Calculated properties

NaLuSe2 (space group R-3m, rhombohedral), cell parameters taken from NaGdSe2 | PET-OMat-S (machine-learned potential) | compression modulus: 30 GPa
ScIr2Al (space group Fm-3m) | PET-MAD-S 1.6 (machine-learned potential) | compression modulus: 196 GPa
Sc2CoAs (space group Amm2, orthorhombic) | GGA-PBEsol | compression modulus: 112 GPa
SrPdCuZn (space group R3m, rhombohedral) | GGA-PBEsol | compression modulus: 57 GPa
TiNi6Ge (space group P4/mmm, tetragonal) | HSE06 hybrid DFT | compression modulus: 212 GPa
Sr9Te2SeC9 (space group P-62m, hexagonal) | SevenNet-l3i5 (machine-learned potential) | compression modulus: 47 GPa
Pb6S2SeTe3 (space group C2/m, monoclinic) | SevenNet-0 (machine-learned potential) | compression modulus: 41 GPa
Ag2CdS2 (space group P21/c) | r2SCAN meta-GGA | compression modulus: 68 GPa
B11 TiAg | r2SCAN meta-GGA | compression modulus: 115 GPa
BaSrCl4 (space group P4/mmm, tetragonal) | PET-MAD-S 1.6 (machine-learned potential) | compression modulus: 35 GPa
Pt5Cu (space group P-6m2, hexagonal) | EAM (force field) | compression modulus: 229 GPa
HfPtS2Se2 (space group Cm, monoclinic), cell parameters taken from HfSnS2Se2 | rVV10 | compression modulus: 16 GPa
HfFeSi (space group P4/nmm, tetragonal) | GGA-PBEsol | compression modulus: 172 GPa
Zn4MnSe4Te (space group I-4, tetragonal), cell parameters taken from Cd4MnSe4Te | r2SCAN meta-GGA | compression modulus: 24 GPa
Ca4HgPb2 (space group R-3m, rhombohedral) | PET-MAD-S 1.6 (machine-learned potential) | compression modulus: 31 GPa
RbRhSe2 (space group R-3m, rhombohedral) | r2SCAN meta-GGA | compression modulus: 59 GPa
KVN2 (space group Fd-3m) | DFT-LDA | compression modulus: 118 GPa
Bi2O2Te (space group I4/mmm, tetragonal) | r2SCAN meta-GGA | compression modulus: 80 GPa
ScAsO4 (space group P21/c) | r2SCAN meta-GGA | compression modulus: 207 GPa
In2Ga3P4As (space group Cm, monoclinic) | MACE-MPA-0 (machine-learned potential) | compression modulus: 71 GPa
HfWAg (space group P4/nmm, tetragonal) | PET-OMAD-S (machine-learned potential) | compression modulus: 163 GPa
CaMn2Sn2 (space group I4/mmm, tetragonal) | PET-OMat-S (machine-learned potential) (remark: not the ground state; doubtful: it relaxed to a cell whose proportions differ from the given one's by over 8%) | compression modulus: 38 GPa
MgRh2S4 (space group Fd-3m, cubic), cell parameters taken from MnRh2S4 | r2SCAN meta-GGA | compression modulus: 123 GPa
HfSe2 (space group R-3m, rhombohedral) | HSE06+D3 | compression modulus: 27 GPa